[r2SCAN + a Boltzmann size-effect model] B2 IrAl in Pm-3m, no. 221, Fuchs–Sondheimer p = 0, no grain-boundary scattering, averaged over orientations (remark: not checked against measurements; its bulk resistivity comes from a calculation that missed its lab check): square-wire resistivity at 295 K and 5 nm linewidth = 53.0 μΩ cm, square-wire resistivity at 295 K and 10 nm linewidth = 29.9 μΩ cm, square-wire resistivity at 295 K and 20 nm linewidth = 17.7 μΩ cm, square-wire resistivity at 295 K and 50 nm linewidth = 9.64 μΩ cm
[r2SCAN + a Boltzmann size-effect model] Au3In in Pmmn, (100) top surface, current in that plane and perpendicular to [001], single crystal with fully diffuse surfaces, with the a axis shorter than b (remark: not checked against measurements; its bulk resistivity comes from a calculation that missed its lab check): square-wire resistivity at 295 K and 5 nm linewidth = 29.4 μΩ cm, square-wire resistivity at 295 K and 10 nm linewidth = 20.8 μΩ cm, square-wire resistivity at 295 K and 20 nm linewidth = 16.3 μΩ cm
[r2SCAN + a Boltzmann size-effect model] NbRh3 in P63/mmc, (10-10) top surface, current in that plane and perpendicular to [0001], single crystal with fully diffuse surfaces (remark: not checked against measurements; its bulk resistivity comes from a calculation that missed its lab check): square-wire resistivity at 295 K and 5 nm linewidth = 29.5 μΩ cm, square-wire resistivity at 295 K and 10 nm linewidth = 20.4 μΩ cm, square-wire resistivity at 295 K and 20 nm linewidth = 15.7 μΩ cm
[r2SCAN + a Boltzmann size-effect model] LiPd2Sn in Fm-3m, no. 225, (001) single crystal, in-plane transport perpendicular to [110], fully diffuse surface scattering (p = 0) (remark: not checked against measurements; its bulk resistivity comes from a calculation that missed its lab check; the phonons aren't converged; the lattice has imaginary phonons at 295 K in one or more functionals): square-wire resistivity at 295 K and 5 nm linewidth = 27.0 μΩ cm, square-wire resistivity at 295 K and 10 nm linewidth = 18.1 μΩ cm, square-wire resistivity at 295 K and 20 nm linewidth = 13.5 μΩ cm